Computed values

One impact of a neutral 25 eV Ar atom on α-cristobalite SiO2(101) slab with 4.9 Si–H units per nm² (incident along the normal, on a line that passes 0.66 Å from H 0.8 Å above the top and 1.16 Å from Si 0.5 Å below the top, slab at 0 K, at the moment of the greatest force on the projectile) was studied in r²SCAN (remark: not checked against measurements; one trajectory, not a mean), where its PE vs. resting slab + distant projectile equals 13.52 eV.